Calculated properties

Q: What does r2SCAN+SOC give for the (11-20) facet of Hf3TiP4 (P3m1, trigonal) (slab thickness = 7.2 Å)?
A: The density of electronic states g(E) within roughly 0.2 eV on either side of the Fermi level is 0.558 states/eV per atom.

Task: estimate the HSE result for the (110) surface of IrRh2Pt (P4/mmm) (3.8 Å film).
Answer: density of electronic states g(E) within roughly 0.2 eV on either side of the Fermi level 1.033 states/eV per atom

Q: What does r²SCAN give for the (110) facet of Rh2CuAl3 (P4/mmm, tetragonal) (slab thickness = 8.3 Å)?
A: The density of electronic states g(E) within roughly 0.2 eV on either side of the Fermi level is 0.477 states/eV per atom.

Q: What does r²SCAN give for Pd6Ge2As (P-62m)?
A: The density of electronic states g(E) within roughly 0.2 eV on either side of the Fermi level is 0.187 states/eV per atom.

Task: estimate the GGA-PBEsol result for the (11-20) facet of Fe2Co3Pd3 (P3m1, trigonal) (slab thickness = 6.6 Å).
Answer: density of electronic states g(E) within roughly 0.2 eV on either side of the Fermi level 1.034 states/eV per atom, spin polarisation in the vicinity of the Fermi level -68.28 % and largest local spin magnetic moment μ_spin 2.997 μB

Q: What does GGA-PBEsol give for the (101) surface of IrNiSn4 (P4/mmm) (3.6 Å film) (remark: doubtful)?
A: The density of electronic states g(E) within roughly 0.2 eV on either side of the Fermi level is 0.678 states/eV per atom.

Task: estimate the GGA-PBEsol result for the (10-10) facet of Zr6ZnSb2 (P-62m, hexagonal) (slab thickness = 19.8 Å).
Answer: density of electronic states g(E) within roughly 0.2 eV on either side of the Fermi level 0.876 states/eV per atom

Task: estimate the HISS result for the (100) facet of Fe3Ir8 (C2/m, monoclinic) (slab thickness = 8.1 Å).
Answer: density of electronic states g(E) within roughly 0.2 eV on either side of the Fermi level 0.480 states/eV per atom, spin polarisation in the vicinity of the Fermi level 2.38 % and largest local spin magnetic moment μ_spin 3.667 μB

Task: estimate the DFT-LDA result for the (11-20) surface of Ag3Al (R-3m) (5.8 Å film) (remark: doubtful).
Answer: density of electronic states g(E) within roughly 0.2 eV on either side of the Fermi level 0.392 states/eV per atom

Task: estimate the optPBE-vdW result for the (001) facet of Pd7Cu4In (P-1, triclinic) (slab thickness = 19.8 Å).
Answer: density of electronic states g(E) within roughly 0.2 eV on either side of the Fermi level 0.482 states/eV per atom

Q: What does r²SCAN give for Sc4CN (C2/m, monoclinic)?
A: The density of electronic states g(E) within roughly 0.2 eV on either side of the Fermi level is 0.493 states/eV per atom.

Q: What does vdW-DF2 give for the (10-10) surface of Sc3Rh2PdGa3 (P-62m) (12.4 Å film) (remark: doubtful)?
A: The density of electronic states g(E) within roughly 0.2 eV on either side of the Fermi level is 0.744 states/eV per atom.